Simulation summary

Crystal	Space group	Functional	Atomic volume [Å^3/atom]
Hf2WFe5B2	P4/mbm	DFT (r2SCAN)	11.5